First-principles data

ordered Mg0.5Cd0.5Te (Cm) was studied in r2SCAN+rVV10 and r2SCAN (remark: signs depend on the cell's orientation), where its piezoelectric charge constant (d11) equals -3.3 pC/N, its piezoelectric charge constant (d12) equals 1.6 pC/N, its piezoelectric charge constant (d13) equals 1.7 pC/N, its piezoelectric charge constant (d15) equals -3.0 pC/N, its piezoelectric charge constant (d24) equals 5.6 pC/N and its piezoelectric charge constant (d26) equals 2.9 pC/N.
SrCa3Se4 (P4/mmm) (at 600 K) was studied in r2SCAN+rVV10, where its cubic anharmonic force as a percentage of the harmonic force at classical thermal displacements equals 25, its four-phonon percentage of the total scattering rate of heat-carrying phonons equals 19 and its percentage contribution of tunneling to thermal conductivity equals 5.
Nd3Si2O8Cl (C2/c) (evaluated at temperature T = 600 K) was studied in r2SCAN, where its 50% quantile of the κL-weighted phonon frequency distribution for a 100 nm grain size equals 75 cm^-1 and its 90% quantile of the κL-weighted phonon frequency distribution for a 100 nm grain size equals 562 cm^-1.
Within r2SCAN and r2SCAN+rVV10, SiP2S6 (R3) (remark: signs depend on the cell's orientation) is found to have an ionic contribution to the clamped EO tensor element r22 of 0.48 pm/V, an ionic contribution to the clamped EO tensor element r33 of 0.15 pm/V, an ionic contribution to the clamped EO tensor element r41 of 0.34 pm/V, an ionic contribution to the clamped EO tensor element r51 of -0.04 pm/V, an ionic contribution to the clamped EO tensor element r13 of -0.01 pm/V and an ionic contribution to the clamped EO tensor element r11 of 0.04 pm/V.
Conduction electrons in VNdO4 (I41/amd) was studied in HSE06, where its maximum PF/τ at 300 K equals 4.2 ×10¹⁰ W/(m K² s), its maximum PF/τ at 600 K equals 11 ×10¹⁰ W/(m K² s) and its maximum PF/τ at 900 K equals 20 ×10¹⁰ W/(m K² s).
Al8Fe4U (I4/mmm) was studied in r2SCAN, where its combined compliance S11 + S12 (0 K) equals 3.41 1/TPa, its S13 at 0 K equals -0.45 1/TPa and its S33 at 0 K equals 3.77 1/TPa.
Y3GaO6 (Cmc21) was studied in r2SCAN, where its pressure shift rate of the highest-frequency vibrational mode equals 3.5 cm-1/GPa, its Grüneisen parameter γi of the highest-wavenumber mode equals 0.77, its lowest mode gamma of vibrations at 50 cm-1 or higher equals 0.2 and its bulk modulus B equals 149 GPa.
CrCu2S4 (I-42m) was studied in r2SCAN+rVV10, where its Cu phonon band center equals 157 cm^-1, its Cr phonon band center equals 333 cm^-1 and its S phonon band center equals 273 cm^-1.